Computed values

| Formula | Symmetry | System | Theory | Remark | Result |
|---|---|---|---|---|---|
| pseudomorphic Al₀.₂₅Ga₀.₇₅N/GaN(0001) | - | N atom (bonded to 4 Ga at 1.92 to 1.97 Å; 3.2 Å from the defect's centre; 3.5 Å into the GaN from the interface at the N face (000-1) of GaN) at an N vacancy (charge -1; 3.6 Å into the GaN from the interface at the N face (000-1) of GaN) in a stack | r²SCAN ΔSCF on HSE06 geometries | atoms' shifts narrowly missed their lab check; one small model of the interface; the alloy is an ordered stand-in | core-level N 1s binding-energy shift (relative to the mean line inside the GaN without the defect) -0.62 eV |
| h-boron nitride | P6₃/mmc | B_N-C_N pair, at the measured lattice, charge 0, spin 1/2, about C1 symmetry, nucleus: B with 2 N at 1.44 to 1.48 Å and 1 B at 1.76 Å, 1.76 Å from the atom with the most spin | PBEsol on HSE06 geometries | - | isotropic ¹¹B hyperfine coupling a 34.5 MHz; axial ¹¹B hyperfine coupling b (A∥ = a + 2b) 8.01 MHz; quadrupole coupling eQVzz/h of ¹¹B 3.04 MHz; net spin on the atom (in its Voronoi cell) 0.114 electrons |
| N2 adsorbed on Ru(0001) precovered with 0.6 cymene per nm² | - | 1.59 nm² cell, cymene: p-cymene | rev-vdW-DF2 | this method missed its lab check on clean surfaces; the clean surface's cell may differ in width | change in adsorption energy from the clean surface (positive if weaker) -0.01 eV |
| aluminium nitride | - | Si_Al-Y_Al pair, charge +1, atom: Y with 5 N at 2.15 to 2.88 Å, part of the defect | PBEsol ΔSCF on r²SCAN geometries | such values missed their lab check, which had only other elements | core-level Y 3d binding-energy shift (relative to Y on Al's site at charge 0) 0.58 eV |
| reaction Al(N(CH3)2)Cl2* → Al(N(CH3)2)Cl* + Cl* on Al/Cu-terminated θ-CuAl2(101) | - | - | harmonic transition-state theory on RPBE//rev-vdW-DF2 | - | log10 of the forward rate constant in s⁻¹ (200 °C) 8.0; log10 of the forward rate constant in s⁻¹ (300 °C) 8.8; log10 of the forward rate constant in s⁻¹ (400 °C) 9.3; log10 of the backward rate constant in s⁻¹ (300 °C, per site at unit coverages) 9.5; log10 of the reaction probability per collision from the gas (300 °C) -1.3 |
| tetragonal intermetallic Ru₂Al₃ | I4/mmm | B hopping between interstitial positions, along the fastest diffusion direction, in the (001) plane | r²SCAN + harmonic transition-state theory | not checked against measurements | log10 of the diffusivity in m²/s (100 °C) -30.7; log10 of the diffusivity in m²/s (400 °C) -19.7; log10 of the diffusivity in m²/s (800 °C) -14.7; activation energy of diffusion (Arrhenius slope at 400 °C) 1.82 eV; log10 of the diffusion prefactor D0 in m²/s (400 °C) -6.1 |
| the gas-phase dissociative ionization e⁻ + ZrCl4(C2H4) → ZrCl4⁺ + C2H4 + 2 e⁻ | - | - | CCSD(T)//ωB97X-D3(BJ) | not checked against measurements | thermochemical threshold energy at 0 K 11.58 eV |
| monoclinic hafnium dioxide | P2₁/c | point defect Rhᵢ, charge 0, spin 1/2, about C1 symmetry, nucleus: Hf with 7 O at 2.04 to 2.24 Å, 4.05 Å from the atom with the most spin | r²SCAN on HSE06 geometries | hardly checked against measurements for such a metal; this charge is never the stable one; the isotropic part lacks core polarization | isotropic ¹⁷⁷Hf hyperfine coupling a 5.46 MHz; axial ¹⁷⁷Hf hyperfine coupling b (A∥ = a + 2b) 0.81 MHz |
| SiH₃N(CH₃)₂(ads) → N(CH₃)₂(ads) + SiH₃(ads) on NbSi₂(101̄2) (Si termination, Nb precoverage 16.9 nm⁻²) | - | 1.53 nm² of surface per periodic cell | harmonic transition-state theory on rev-vdW-DF2 | this method missed its lab check on clean surfaces' barriers; the surface itself rearranges; the layer rearranges into a lower form than its reference; an adsorbed state may be short-lived; it may split as it lands; counts from the reactant's rearranged layer; the layer is metastable; only an estimate, as no saddle converged; may be too fast, as any rise to the separated fragments isn't counted | log10 of the forward rate constant in s⁻¹ (200 °C) 12.8; log10 of the forward rate constant in s⁻¹ (300 °C) 12.8; log10 of the forward rate constant in s⁻¹ (400 °C) 12.8 |
| (0001) face of beta-Si₃N₄ carrying 6.0 OH and 6.0 NH groups per square nanometer | - | etch step (*N)2(*NH)Si(OH) + H2O(g) + H2O(g) → (*N)2Si(OH)2···*NH2 + H2O(g) (H2O adding across the Si-N back bond (to *NH), with a second H2O as the proton's relay), computational cell spanning 1.50 nm² in the surface plane | transition-state theory on rev-vdW-DF2//r²SCAN+rVV10 | r2SCAN+rVV10 missed its lab check on barriers; a higher saddle may lie on the way; the surface is metastable, as it has a lower form | log10 of the rate constant of crossing the barrier in s⁻¹ (from the adsorbed state, 25 °C) -33.7; log10 of the rate constant of crossing the barrier in s⁻¹ (from the adsorbed state, 250 °C) -14.3; log10 of the rate constant of crossing the barrier in s⁻¹ (from the adsorbed state, 600 °C) -4.0 |
| amorphous In-Ga mixed oxide with a molar In-to-Ga ratio of 1:5 | - | O atom (bonded to 1 In and 2 Ga; 2.72 Å from the defect) at interstitial H (charge -1; as H on metal; nearest metals In at 1.8 Å, Ga at 2.5 Å, Ga at 2.7 Å, Ga at 2.9 Å and Ga at 3.0 Å) | HSE06 on r²SCAN geometries | such values missed their lab check; a learned potential made the glass; usually not the lowest form at this charge; the sign means little, as η is near 1 | quadrupole coupling C_Q of ¹⁷O 5.23 MHz |
| clean Al(111) surface | - | surface Al atom (bonded to 8 Al, and to Co of the adsorbate; 0.1 Å below the adsorbate-free surface's top heavy atom; one of 2 alike) beside the adsorbed product of the step Co(C5H5)(CO)* → Co(C5H5)* + CO* (earlier: CoCp(CO)2 dissociates at its bond to CO), coverage = 0.91/nm2 | r²SCAN+rVV10 | the product may have lower forms | shortest bond length Al-Al 2.63 Å; longest bond length Al-Al 2.95 Å; bond length Al-Co (to the adsorbate) 2.27 Å |
| the reaction SiH2I2* → SiH2I* + I* on Si-terminated tetragonal MoSi2(112) precovered with 5.6 I per nm² | - | 1.24 nm² cell | RPBE//rev-vdW-DF2 | the surface itself rearranges; the layer rearranges into a higher form than its reference, and a lower one may exist; an adsorbed state may be short-lived; the barrier may be far too high, as the path may not begin at the reactant's lowest pose; the search may have missed a lower arrangement of the layer | reverse activation barrier from the separately adsorbed products 0.49 eV |
| OH-terminated β-Ga₂O₃(010) with 5.8 terminal and 5.8 bridging hydroxyls per nm² | - | surface O atom (bonded to H and Ga, and to Al of the adsorbate; 0.1 Å below the adsorbate-free surface's top heavy atom; one of 2 alike) beside the adsorbed product of the step O-H* + AlCl3 → O-AlCl2* + HCl, coverage = 0.73/nm2 | HSE06 ΔSCF on r²SCAN+rVV10 geometries | its lab check passed, but had no case like this; the product may have lower forms | core-level O 1s binding energy (from the vacuum level of the adsorbate-free surface, calibrated to one measured line) 537.62 eV; core-level O 1s binding-energy shift (relative to the substrate's own line) 1.86 eV |
| silicon (amorphous, hydrogenated, 10 at.% H, cell formula H₁₂Si₁₀₈) | - | reaction Si-Si + CH3OH → Si-OCH3 + H-Si of one molecule with one Si-Si bond, at one 2.36 Å bond picked as typical, with the attacked Si bonded to 4 Si, and the leaving Si to 4 Si at angles of 88°, 102° and 111° to the bond, at the transition state | r²SCAN+rVV10 | a learned potential made the glass; the highest of 3 saddles | Bader charge of the attacked Si 0.59 e; Bader charge of the leaving Si 0.13 e; Bader charge of the molecule's O -1.22 e; Bader charge of the transferred H -0.41 e |
| amorphous multicomponent oxide with In, Ga and Zn cations in a mole ratio of 2:1:2 | - | O atom (bonded to 3 In and 1 Zn; 2.82 Å from the defect) at an O vacancy (charge 0; the missing O was bonded to 3 In and 1 Zn; nearest metals In at 1.7 Å, Zn at 1.8 Å, In at 2.1 Å, In at 2.6 Å and Zn at 3.5 Å) | HSE06 on r²SCAN geometries | such values missed their lab check; a learned potential made the glass | quadrupole coupling C_Q of ¹⁷O -2.96 MHz |
| Si_3≡Si• with added OH near the interface of Si₂N₂O on Si(001) | - | distance from interface 2 into the Si: 1.0 Å | HSE06 hybrid DFT | one site in one model; the site was built around H, so may be tight; a lower structure may be missing; its depth differs with its charge; not checked against measurements | passivation reaction energy (negative if exothermic) exchanging atoms with O2 molecules and H2 molecules (Fermi level at mid-gap of Si) -3.83 eV; passivation reaction energy (negative if exothermic) from H2O, releasing 1/2 H2 (Fermi level at mid-gap of Si) -1.22 eV |
| diamond cubic Si | Fd-3m | Au on Si's site next to interstitial Si, net spin 1 μB at charge 0 and 0 μB at charge -1, in a metastable form at charge 0 | r2SCAN meta-GGA | it has rearranged away from the named sites; one charge is never the lowest (negative U); one vibration describes it poorly; from an extrapolated curve; such barriers missed their lab check, and real ones can be far lower | Marcus capture barrier (electron capture at charge 0) 0.00 eV; Marcus capture barrier (hole capture at charge -1) 0.00 eV |
| aqueous conversion of [WO₄]²⁻ to [WO₃(C₂H₄O₂)(H₂O)]²⁻ by uptake of one neutral C₂H₆O₂ molecule | - | ligand, in any protonation state: ethylene glycol | r²SCAN-D4/SMD//B3LYP-D4 with 12 explicit outer waters | not checked against measurements, and ωB97M-V/SMD's mean absolute error on binding constants is 2.5 log units | log10 of the equilibrium constant at 25 °C -0.6 |
| amorphous In-Ga mixed oxide with a molar In-to-Ga ratio of 3:1 | - | O atom (bonded to 4 In; 2.74 Å from the defect) at interstitial H (charge -1; as H on metal; nearest metals In at 1.8 Å, In at 2.1 Å, In at 2.8 Å, In at 2.9 Å and In at 3.5 Å) | r2SCAN meta-GGA | such values missed their lab check; a learned potential made the glass; usually not the lowest form at this charge | quadrupole coupling C_Q of ¹⁷O 3.21 MHz; field-gradient asymmetry η 0.54 |
| α-PbO2-type TiO2 with 2 In for Ti and 1 W for Ti in 16 formula units | - | lowest arrangement found, stress-free | HSE06 on r²SCAN+rVV10 geometries | the same calculation in r2SCAN+rVV10 missed its lab check; the rutile cell can't hold a distortion that may lower it; these methods wrongly put other TiO2 phases below rutile; the α-PbO2-type cell's phonons weren't tested | energy relative to the rutile phase -30.7 meV per formula unit |
| gaseous TiFCl3 | - | name: trichlorofluorotitanium | G0W0@ωB97X-D3(BJ)//ωB97X-D3(BJ) | not checked against measurements | binding energy of occupied level 7 (counted from the highest, with levels of like energy grouped) 16.5 eV; binding energy of occupied level 8 (counted from the highest, with levels of like energy grouped) 25.2 eV; binding energy of occupied level 9 (counted from the highest, with levels of like energy grouped) 36.4 eV |
| gallium mononitride | - | Al_Ga-Li_Ga pair, charge state 0, total spin 1, approximate point group C1 | DD-PBE0 on HSE06 geometries | - | net spin on all the Al atoms 0.00 electrons; net spin on all the Ga atoms -0.03 electrons; net spin on all the Li atoms 0.05 electrons; net spin on all the N atoms 1.98 electrons |
| amorphous Ta3N5 | - | reaction Ta-N + HBr → Ta-Br + H-N of one molecule with one Ta-N bond, at one 1.94 Å bond picked for a low product, with the attacked Ta bonded to 5 N, and the leaving N to 3 Ta at angles of 100° and 102° to the bond, before the molecule comes | r²SCAN+rVV10 | a learned potential made the glass | Bader charge of the attacked Ta 2.56 e; Bader charge of the leaving N -1.41 e |
| amorphous In-Zn mixed oxide with a molar In-to-Zn ratio of 2:1 | - | O atom (neighbours Zn at 1.97 Å (which has 3 O), In at 2.15 Å (6 O), In at 2.15 Å (6 O), In at 2.31 Å (6 O); 2.7 Å from the defect) at interstitial H (charge -1; as H on metal; nearest metals Zn at 1.7 Å, In at 2.1 Å, In at 2.2 Å, In at 3.0 Å and In at 3.0 Å) | r2SCAN meta-GGA | such values missed their lab check; a learned potential made the glass; usually not the lowest form at this charge | quadrupole coupling C_Q of ¹⁷O 2.89 MHz; field-gradient asymmetry η 0.38 |
| 4H-carborundum | - | point defect Mo_Si, polytype 4H, quasicubic (k) Si lattice site, defect charge +1, total spin 1/2, point group ≈ Cs | DD-PBE0 on HSE06 geometries | - | net spin on all the C atoms 0.10 electrons; net spin on all the Mo atoms 0.76 electrons; net spin on all the Si atoms 0.14 electrons |
| Aurivillius-phase strontium bismuth tantalum oxide | Cmc2₁ | point defect Fe_Ta | HSE06 hybrid DFT | may be too deep; this method missed its lab check on levels | zero phonon line (electron capture at charge -1) 2.79 eV; relaxation energy (electron capture at charge -1) 1.54 eV; mean phonon energy (electron capture at charge -1) 74 meV; lower bound on the Huang Rhys factor (electron capture at charge -1) 20.8; classical barrier to nonradiative capture (electron capture at charge -1) 0.25 eV; emission peak if radiative (electron capture at charge -1) 1.25 eV |
| extra Ir atom in fluorosilicate glass (SiOF) with 7% F | - | charge q = 0, average of all cells | r2SCAN meta-GGA | the glass is a bond-switching model | Bader charge of Ir (at the transition state of migration) -0.05 e |
| (100) surface of β-ZrF₄ | - | reaction Zr* + 4 F* + CH3COOH(g) → Zr vacancy + ZrF3(CH3COO)(g) + HF(g) at a top Zr atom (originally bonded to 6 F), simulation cell with a 1.54 nm² cross-section parallel to the surface | r²SCAN+rVV10 | this method missed its lab check on which materials etch | overall reaction energy per atom removed 3.54 eV |
| luzonite Ga₃AlAs₄ | - | point defect Znᵢ, alloy with ordered site occupancies | HSE06 hybrid DFT | a further charge may be stable; a lower state may be missing; this method missed its lab check | highest stable charge 2 e |
| Si vacancy near the interface of nitrided SiO2 on Si0.75Ge0.25(110) strained to Si | - | at a depth of 2.7 Å in the Si₀.₇₅Ge₀.₂₅ from interface 1, with 2 Ge + 2 Si as nearest neighbors | HSE06 hybrid DFT | one site in one model; one charge is only metastable; a nearby site is lower; a lower state of another sort isn't counted; includes a wider rearrangement of the stack; its rebonding leaves an atom further out short of a bond; not converged with the cell's size; this method missed its lab check | vertical level above valence band of Si0.75Ge0.25 (charge +2 to +1) 0.07 eV; relaxation energy after the vertical transition (charge +2 to +1) 0.34 eV; mass-weighted displacement ΔQ between the charge states (+2/+1) 3.1 amu^½ Å |
| zinc blende Al0.75Sc0.25N with Ca on 4.17% of the cation sites and Hf on 4.17% of the cation sites | - | stress-free, one quasi-random Al32Sc12Hf2Ca2N48 cell | HSE06 on r²SCAN+rVV10 geometries | not checked against measurements | highest filled level relative to the wurtzite phase's (aligned at the anions) 0.12 eV; lowest empty level relative to the wurtzite phase's (aligned at the anions) -0.54 eV |